Simulation summary

Task: estimate the GGA-PBE result for intermetallic Ti<sub>3</sub>Be (Immm, No. 71).
Answer: density of states N(E) averaged over approximately E<sub>F</sub> ± 0.4 eV 1.099 states/eV per atom, maximum phonon frequency at Γ (simulation cell) 500.2 cm^-1, directionally averaged bare plasma frequency 2.644 eV and directionally averaged resistivity–mean free path product 14.93 10⁻¹⁶ Ω m²